First-principles data

| formula | symmetry | system | functional | remark | result |
|---|---|---|---|---|---|
| In-Zn-O in the amorphous phase (In:Zn at. ratio 1:5) | - | Zn atom (bonded to 4 O; 3.52 Å from the defect) at an O vacancy holding two H (charge +2; as one H on metal and a hydroxyl; the missing O was bonded to 4 Zn; nearest metals Zn at 1.9 Å, Zn at 2.0 Å, Zn at 2.2 Å, Zn at 2.4 Å and Zn at 2.7 Å) | r2SCAN meta-GGA | such values missed their lab check; a learned potential made the glass | quadrupole coupling C_Q of ⁶⁷Zn 17.6 MHz; field-gradient asymmetry η 0.48 |
| reaction Ta(Cp)* → Ta(cyclo[CCHCHCHCH])* + H* on Si-terminated TaSi2(10-12) precovered with 11.8 Si per nm² | - | cell cross-section 1.53 nm^2 | r²SCAN+rVV10//rev-vdW-DF2 | the same calculation in rev-vdW-DF2 missed its lab check on clean surfaces' barriers | activation barrier from the adsorbed reactant 2.26 eV; reverse activation barrier from the separately adsorbed products 2.13 eV; energy of the transition state less that on the clean surface, both relative to the gas -0.03 eV |
| missing N atom near the interface of an Al₂SiO₅ film on GaN(0001) | - | 4.1 Å into the GaN from interface 1, the Ga face, (0001), of GaN against Al2SiO5, total charge +2, reaction: H in the N vacancy → the vacancy + H on a nearby anion | r2SCAN meta-GGA | one path at one site in one model; not checked against measurements | forward barrier 2.19 eV; reverse barrier 1.40 eV; reaction energy (final less initial state) 0.79 eV |
| Ge-Si bond oxidation by H₂O₂ + F⁻ (aqueous, SiGe cluster model Ge(SiH₃)₂(OH)-SiH₃) | - | +3 explicit H2O, [preassociated etchant] = 1 M, stepwise oxidation | r²SCAN-D4/SMD//B3LYP-D4 | this method missed its lab check; the change with temperature is unreliable; ωB97M-V's barriers for Ge and SiGe are far above those from measured etch rates | log10 of the Eyring rate per bond in s⁻¹ (80 °C, 1 mol/L of preassociated etchant) 3.1 |
| inward diffusion of N at the Ru(10-10) surface | - | the most weakly bound atom of an adsorbed layer of 4.3 N atoms/nm² (3 per cell), with the others left on the surface, from its most stable site up to 2.15 Å deep to that 2.15 to 4.3 Å deep | RPBE on rescaled rev-vdW-DF2 geometries | not checked against measurements | overall barrier (without zero-point energy) 2.07 eV |
| amorphous multicomponent oxide with In, Ga and Zn cations in a mole ratio of 3:2:1 | - | Zn atom (bonded to 4 O; 3.53 Å from the defect) at interstitial H (charge -1; as a hydroxyl; nearest metals Ga at 2.3 Å, In at 2.5 Å, Ga at 2.5 Å, In at 2.6 Å and In at 2.9 Å) | HSE06 on r²SCAN geometries | such values missed their lab check; a learned potential made the glass; metals trap two of the electrons, and in HSE06 such forms are almost never as stable as charge +1; includes a lasting rearrangement of the glass | quadrupole coupling C_Q of ⁶⁷Zn -24.4 MHz |
| Ti | P6₃/mmc | substitutional palladium impurity | optB86b-vdW on r²SCAN geometries | not checked against measurements | solution energy (against bulk Pd) -0.90 eV |
| amorphous multicomponent oxide with In, Ga and Zn cations in a mole ratio of 1:1:2 | - | hydroxyl's O at interstitial H (charge -1; with two electrons trapped on metals) | r2SCAN meta-GGA | such values missed their lab check; a learned potential made the glass; most sites may ionize in a larger cell; some sites aren't minima in HSE06; most sites include a lasting rearrangement of the glass; most sites are probably less stable than at charge +1 | size of the quadrupole coupling C_Q of ¹⁷O (mean over the 12 sites where it's bonded to 1 In and 2 Zn) 5.37 MHz; size of the quadrupole coupling C_Q of ¹⁷O (mean over the 4 sites where it's bonded to 3 Zn) 4.73 MHz |
| SiO₂/Si₃N₄ stack | - | N vacancy with added Cl (charge 0; 1.9 Å into the amorphous SiO2 from the interface; nearest its centre are Cl at 0.0 Å, Si at 2.1 Å and Si at 2.2 Å) in a stack | PBEsol on HSE06 geometries | atoms' shifts narrowly missed their lab check; one small model of the interface; atoms move off their sites | initial-state O 1s binding-energy shift caused by the defect (one atom 2.9 Å from the defect's centre) 0.70 eV; initial-state O 1s binding-energy shift caused by the defect (one atom 3.1 Å from the defect's centre, the lower in value of 2 sorts there) 0.06 eV; initial-state O 1s binding-energy shift caused by the defect (one atom 3.1 Å from the defect's centre, the higher in value of 2 sorts there) 0.25 eV; initial-state N 1s binding-energy shift caused by the defect (one atom 3.2 Å from the defect's centre, the lower in value of 2 sorts there) 1.01 eV; initial-state N 1s binding-energy shift caused by the defect (one atom 3.2 Å from the defect's centre, the higher in value of 2 sorts there) 1.14 eV; initial-state N 1s binding-energy shift caused by the defect (one atom 3.3 Å from the defect's centre) 0.60 eV |
| surface reaction Ir(acac)2(ads) + O(ads) → Ir(CH₃C(O)CHC(CH₂)O)(acac)(ads) + OH(ads) on Ir(100) | - | acac: acetylacetonate | optB88-vdW//rev-vdW-DF2 | the same calculation in rev-vdW-DF2 missed its lab check; the barrier may be too low, as DFT didn't follow the whole path; the barrier may be far too high, as the path may not begin at the reactant's lowest pose | activation barrier from the separately adsorbed reactants 1.23 eV |
| first intermediate in the aqueous cleavage of the Si-O bond of Si(OH)3-OH by water (helped by F⁻) | - | 3 further explicit waters, etchant at 1 mol/L, associative path; at this point: adduct | ωB97M-V/SMD//B3LYP-D4 | - | Si-O Wiberg bond order (bond to the leaving group) 0.66; intrinsic atomic orbital charge on the central Si 1.87 e; intrinsic atomic orbital charge on the leaving O -0.89 e |
| gas-phase ligand-exchange reaction SiHCl(CH₃)₂ + Al(CH₃)₃ → SiH(CH₃)₃ + Al(CH₃)₂Cl | - | - | ωB97X-D3(BJ) | - | activation entropy at 298 K and 1 bar (from separated reactants, singlet path) -184.2 J/(mol K); zero-point contribution to the activation enthalpy (from separated reactants, singlet path) 7.7 kJ/mol |